Q: What does HSE06 (on a learned potential's structures, which DFT didn't relax again where its forces were small, with any size correction from that potential's own relaxations, and in HSE06's lattice) give for HfBaNaSbO6 [P42/nnm, #134]?
A: The HSE06 diffusion barrier for interstitial copper along the most favourable path is 1.83 eV.

Q: What does HSE06 (on a learned potential's structures, which DFT didn't relax again where its forces were small, with any size correction from that potential's own relaxations, and in HSE06's lattice) give for the calcium lanthanum oxide Ca9La2O12 [P-3m1, #164] (ion: Cu, by: interstitial, directions: 1)?
A: The HSE06 diffusion barrier for interstitial copper along the most favourable path is 4.68 eV.

Q: What does a search for hops corrected in HSE06 (with a learned potential, which alone relaxed some or all structures) give for the hafnium titanium oxide Hf2TiO6 [P21/c, #14] (ion: Cu, by: interstitial, directions: 1)?
A: The HSE06 diffusion barrier for interstitial copper along the most favourable path is 1.67 eV.

Task: estimate the HSE06 (on a learned potential's structures, which DFT didn't relax again where its forces were small, with any size correction from that potential's own relaxations, and in HSE06's lattice) result for the tin vanadium oxide SnV4O12 [C2, #5].
Answer: HSE06 diffusion barrier for interstitial copper along the most favourable path 0.94 eV

Task: estimate the HSE06 (on a learned potential's structures, which DFT didn't relax again where its forces were small, with any size correction from that potential's own relaxations, and in HSE06's lattice) result for the strontium tin oxide Sr2SnO4 [Pbam, #55] (ion: Cu, by: interstitial, directions: 1).
Answer: HSE06 diffusion barrier for interstitial copper along the most favourable path 0.83 eV

Task: estimate the a search for hops corrected in HSE06 (with a learned potential, which alone relaxed some or all structures) result for Lu4Al2O9 [P21/c].
Answer: HSE06 diffusion barrier for interstitial copper along the most favourable path 0.3 eV

Q: What does HSE06 (on a learned potential's structures, which DFT didn't relax again where its forces were small, with any size correction from that potential's own relaxations, and in HSE06's lattice) give for Ag4SO4Te [P213, #198] (remark: here with no correction for the supercell's size)?
A: The HSE06 diffusion barrier for interstitial copper along the most favourable path is 0.5 eV.

Task: estimate the a search for hops corrected in HSE06 (with a learned potential, which alone relaxed some or all structures) result for Ho2Ge2O7 [P41212, #92].
Answer: HSE06 diffusion barrier for interstitial copper along the most favourable path 1.34 eV